DFT results

At the rev-vdW-DF2 level, the reaction ZrF4* + AlCl2* → AlCl2F* + ZrF3* on Al-terminated D023-ZrAl3(110) shows a r(Zr···F) of the scissile bond in the transition structure of 2.63 Å, a forming F-Al bond distance at the TS of 2.08 Å, a TS imaginary mode frequency with a frozen slab (absolute value) of 111 1/cm, a Bader charge on the adsorbate in the transition state (net) of -1.88 e and a ZPE(TS) − ZPE(reactant state) of -0.02 eV.